First-principles data

crystal & space group & case & functional & remark & result \\
\hline
HfIrCu & Cmcm, orthorhombic & -0.8% biaxial strain in the (010) plane & PBEsol & without LO-TO splitting & highest-frequency Γ mode without LO–TO splitting 250 cm^-1 \\
MgCdZnSe3 & R3m, rhombohedral & - & r²SCAN+rVV10 & - & calculated band gap Eg 1.6 eV \\